First-principles data

| Compound | System | Method | Remark | Fermi level, counted upwards from the conduction band minimum, at which the ion takes two electrons and parts into a neutral O vacancy and a distant ion (charge +1) [eV] |
|---|---|---|---|---|
| F_O in amorphous In-Ga-Zn-O (In:Ga:Zn = 1:3:6) | mean over sites | r²SCAN | a learned potential made the glass; not checked against measurements; some of the neutral vacancies are shallow in r2SCAN, and may ionise in a larger cell | 0.52 |
| Cl on O's site in amorphous Ga-Zn oxide (Ga:Zn = 1:5) | at an O site originally bonded to Zn at 1.82 Å, Zn at 2.05 Å, Zn at 2.12 Å, Zn at 2.18 Å | HSE06 | a learned potential made the glass; not checked against measurements; one site in one model; includes a lasting rearrangement of the glass | 0.44 |
| one F atom replacing one O atom in amorphous In-Zn oxide (In:Zn atomic ratio 1:3) | at an O site originally bonded to Zn at 1.93 Å, Zn at 2.02 Å, Zn at 2.03 Å, In at 2.11 Å | HSE06 | a learned potential made the glass; not checked against measurements; one site in one model | 0.73 |
| F_O in amorphous In-Ga-Zn-O (In:Ga:Zn = 2:3:1) | at an O site originally bonded to Ga at 1.84 Å, Ga at 1.87 Å, In at 2.07 Å | DD-PBE0 | a learned potential made the glass; not checked against measurements; one site in one model | -0.30 |